Within harmonic transition-state theory on r²SCAN+rVV10//rev-vdW-DF2, the elementary step PF3* + * → PF2* + F* on Rh(100) (remark: the same calculation in rev-vdW-DF2 missed its lab check on barriers) is found to have a log10 of the rate constant of the forward reaction in s⁻¹ at 200 °C of 2.8, a log10 of the rate constant of the forward reaction in s⁻¹ at 300 °C of 4.5, a log10 of the rate constant of the forward reaction in s⁻¹ at 400 °C of 5.8, a log10 of the reverse reaction rate per site in s⁻¹ at unit coverages and 300 °C of 3.5 and a common logarithm of the reaction probability per molecule striking the surface from the gas at 300 °C of 0.0.